DFT results

| Compound | Space group | Case | Method | Remark | Result |
|---|---|---|---|---|---|
| hexagonal Nb3Ag2 intermetallic | P63/mmc | - | MS0 | - | computed band gap 0.00 eV |
| orthorhombic Bi2Te3 (bismuth(III) telluride) | Fdd2 | (100)-plane biaxial strain: +1% | PBEsol | - | elastic strain energy 0.720 meV/atom; half-trace of the in-plane stress tensor (compression negative) 0.341 GPa |
| orthorhombic AlGaB2As4 | Amm2 | - | PBEsol+D3(BJ) | - | computed band gap 0.62 eV |
| orthorhombic GaScYLaC | Pmmm | - | PET-OMat-S (machine-learned potential) | - | volume 23.0 Å³ per atom |
| eta-AuSn4 | Ccce | +5.4% shear strain between [001] and [100] | revTPSS | - | average DOS within approximately ±0.2 eV of the Fermi level 0.449 states/eV per atom |
| CdSiCl6 | R-3 | - | GLLB-SC | - | electron effective mass 0.55 m₀ |
| hexagonal sodium copper sulfide NaCuS | P63/mmc | - | PET-MAD-S 1.6 (machine-learned potential) | - | isotropic shear modulus μ (Hill approximation) 31.94 GPa; VRH Young's modulus 79.43 GPa; Voigt-Reuss-Hill Poisson ratio ν_VRH 0.244; aggregate compressional wave velocity V_P 5.025 km/s; transverse sound velocity v_t of the polycrystalline aggregate 2.926 km/s; θ_D from elastic constants 371.5 K |
| rhombohedral MgTiO3 (magnesium metatitanate) | R-3 | R-3 site ordering, fraction of unlike pairs = 62% | rigid-ion Morse (force field) | - | ΔE relative to the R-3 ordered structure (25% unlike pairs) 104.6 meV/atom |
| triclinic C4H8N10O8 | P-1 | - | rVV10 | - | computed band gap 2.48 eV |
| hexagonal niobium aluminum nitride Nb3AlN2 | P63/mmc | - | HSE06 | - | average DOS within approximately ±0.4 eV of the Fermi level 0.475 states/eV per atom |
| Sr2Pd3CuBi4 | P-4m2 | -2.4% uniaxial strain along [100] | MACE-MPA-0 (machine-learned potential) | - | elastic strain energy 2.071 meV/atom; uniaxial stress (+ tensile, − compressive) -1.041 GPa |
| tetragonal Hf5Mn4Co intermetallic | P4/mmm | constrained to the Hf5Ru4Co lattice | HSE12s | - | average DOS within approximately ±0.2 eV of the Fermi level 0.483 states/eV per atom; spin polarisation of the electronic states near the Fermi level 2.71 %; largest atomic spin magnetic moment 4.357 μ_B |
| rhombohedral Zr6CSb | R-3 | - | PBEsol | - | bulk modulus B 111 GPa |
| Sr4SnS5 | I4/m | - | PET-MAD-S 1.6 (machine-learned potential) | - | volume 27.0 Å³ per atom |
| cubic LaAuCu4 intermetallic | F-43m | - | PBEsol | without LO-TO splitting | top zone-centre optical mode 254 1/cm |
| tetragonal Zr2MnZn intermetallic | P4/mmm | P = 7.5 GPa | PBEsol | - | average DOS within approximately ±0.2 eV of the Fermi level 0.736 states/eV per atom; ⟨v_F⟩ 3.620 10⁵ m/s |
| triclinic C8H26Al2N4 | P-1 | P = 4.5 GPa | r2SCAN+D3(BJ) | - | volume 6.6 Å³ per atom |
| CrFe2Ni9 | P4/mmm | - | MACE-MPA-0 (machine-learned potential) | - | lowest Γ-point phonon frequency excluding acoustic modes (imaginary reported as negative) 110.3 1/cm |
| BeAs2 | C2/c | at 12 GPa | r²SCAN | - | hole effective mass (harmonic mean over directions) 0.188 m₀ |
| triclinic CuS2O7 | P-1 | P = 9 GPa | r²SCAN | doubtful | electron effective mass 5.07 m₀ |
| monoclinic NbOBrI2 | C2/m | (010)-plane biaxial strain: +0.5% | MACE-MPA-0+D3(BJ) (machine-learned potential) | - | volume 29.9 Å³ per atom |
| monoclinic Bi6In3SbAs2 | C2/m | - | PET-MAD-S 1.6 (machine-learned potential) | without LO-TO splitting | top zone-centre optical mode 128 1/cm |
| trigonal Cs3Na3Bi2 intermetallic | P3m1 | - | HSE06 | - | formation energy -0.40 eV/atom |
| Ir4Au5Ni | P4/mmm | on the lattice of Ir4Rh5Ni | r²SCAN | - | average DOS within approximately ±0.2 eV of the Fermi level 1.193 states/eV per atom |